DFT results

Calculations on LiPF<sub>6</sub>·3H<sub>2</sub>O in P6<sub>3</sub>mc with r²SCAN+rVV10 yield a shear modulus μ of 12 GPa and an elastic modulus of 32 GPa.